Computed values

| Crystal | Symmetry | Method | Result |
|---|---|---|---|
| Ag7CdIn7MnSe4Te12 | P1 | r2SCAN+rVV10 | volume 31.8 Å³ per atom |
| Ga2AlS4 | P63/mmc | G₀W₀@r2SCAN | calculated band gap by G0W0 2.87 eV |